With GGA-PBEsol, we obtain for rhombohedral CaYB2O6 (R-3, no. 148) a density of states within about 0.4 eV of the Fermi level of 0.523 states/eV per atom.

With r²SCAN, we obtain for the (110) facet of cubic intermetallic SrTl (Pm-3m, no. 221) (film thickness 17.0 Å) a density of states within about 0.2 eV of the Fermi level of 0.649 states/eV per atom.

Calculations on palladium incorporated on the gold sublattice (next to 6 Au and 6 Cu) in trigonal intermetallic Au7Cu2 (P-31m, no. 162) (on 1 of 21 sublattice sites) with r2SCAN+SOC (remark: doubtful: it includes the strain energy of another functional's geometry) yield a substitution energy of -0.4 eV.

Calculations on the (001) facet of orthorhombic intermetallic Ta5WMo6 (Immm, no. 71) (film thickness 13.5 Å) with HSE yield a calculated band gap of 0.0 eV.

With GGA-PBEsol, we obtain for a neutral nitrogen-site vacancy (site 2 of 4) in rhombohedral Ti4NbCN4 (R3m, no. 160) (40-atom simulation cell) a density of states within about 0.4 eV of the Fermi level of 0.377 states/eV per atom.

Calculations on CuNO3 (R-3c) with MS1 yield an onset of strong absorption (10 per μm) of 0.805 eV, a reflectance at 589 nm of 54.54 %, a refractive index at 589 nm of 1.295, an extinction coefficient at 589 nm of 2.476, a refractive index at 193 nm of 1.471 and an extinction coefficient at 193 nm of 0.782.

Calculations on tetragonal AgSb3Te4 (I4/mmm, no. 139) with BLYP yield a calculated band gap of 0.0 eV.

Calculations on rhombohedral tantalum niobium tungsten carbide TaNb2WC3 (R3m, no. 160) with r2SCAN+SOC yield a density of states within about 0.4 eV of the Fermi level of 0.404 states/eV per atom.